{"formula": "Cs₂Ga₂BiAsO", "sg": "Cm, #8", "xc": "revPBE0", "ΔH_mix relative to Cs₂Ga₂As₂O (C2/m) and Cs₂Ga₂Bi₂O (C2/m) [meV/atom]": 25.49}